Computed values

Task: estimate the DFT-r2SCAN result for WMoOsB (space group #36).
Answer: compression modulus 341 GPa